Simulation summary

amorphous indium zinc oxide with an atomic In:Zn ratio of 1:5, Zn atom (neighbours O at 1.88, 1.89 and 1.89 Å; nearest metal Zn at 2.74 Å; 2.58 Å from the defect) at an O vacancy (charge +2; the missing O was bonded to 2 In and 2 Zn; nearest metals Zn at 2.0 Å, In at 2.4 Å, Zn at 2.6 Å, In at 2.9 Å and Zn at 3.3 Å) / DFT-r2SCAN (remark: not checked against measurements; a learned potential made the glass; without the cell's charged background, about 0.2 eV higher per unit of positive charge; with the core hole its sign may differ) / initial-state Zn 1s binding-energy shift (relative to its element's mean in the defect-free film): 0.80 eV / initial-state Zn 1s binding-energy shift (relative to the same atom without the defect): 0.96 eV
a-InGaZnO (In:Ga:Zn = 1:3:6), Zn atom (neighbours O at 1.99, 2.00 and 2.03 Å; H at 1.61 Å; nearest metal Zn at 2.89 Å; 1.61 Å from the defect) at an O vacancy holding one H (charge -1; as H on metal; the missing O was bonded to 2 Ga and 2 Zn; nearest metals Zn at 1.8 Å, Zn at 2.2 Å, Ga at 2.7 Å, Ga at 3.1 Å and Ga at 3.4 Å) / DFT-r2SCAN (remark: not checked against measurements; a learned potential made the glass; it may ionize in a larger cell; metals trap two of the electrons, and in HSE06 such forms are almost never as stable as charge +1; without the cell's charged background, about 0.2 eV higher per unit of positive charge; with the core hole its sign may differ) / initial-state Zn 1s binding-energy shift (relative to its element's mean in the defect-free film): 0.58 eV / initial-state Zn 1s binding-energy shift (relative to the same atom without the defect): 0.33 eV
amorphous gallium zinc oxide with an atomic Ga:Zn ratio of 1:2, Zn atom (bonded to 3 O; to 4 O without the defect; 2.67 Å from the defect) at interstitial H (charge -1; as H on metal; nearest metals Zn at 1.7 Å, Ga at 1.7 Å, Zn at 2.7 Å, Zn at 3.0 Å and Zn at 3.1 Å) / DFT-r2SCAN (remark: not checked against measurements; a learned potential made the glass; usually not the lowest form at this charge; without the cell's charged background, about 0.2 eV higher per unit of positive charge; with the core hole its sign may differ) / initial-state Zn 1s binding-energy shift (relative to its element's mean in the defect-free film): 0.75 eV / initial-state Zn 1s binding-energy shift (relative to the same atom without the defect): 0.80 eV
amorphous gallium zinc oxide with an atomic Ga:Zn ratio of 1:1, Zn atom (bonded to 4 O and 1 H; to 5 O without the defect; 1.89 Å from the defect) at an O vacancy with one H 2.2 Å away (charge -1; as H on metal; the missing O was bonded to 1 Ga and 3 Zn; the metals nearest to the vacant site are Zn at 1.5 Å, Zn at 1.9 Å, Zn at 2.1 Å, Ga at 2.3 Å and Ga at 3.4 Å) / DFT-r2SCAN (remark: not checked against measurements; a learned potential made the glass; the structure isn't a minimum in HSE06; metals trap two of the electrons; without the cell's charged background, about 0.2 eV higher per unit of positive charge; with the core hole its sign may differ) / initial-state Zn 1s binding-energy shift (relative to its element's mean in the defect-free film): 0.14 eV / initial-state Zn 1s binding-energy shift (relative to the same atom without the defect): 0.43 eV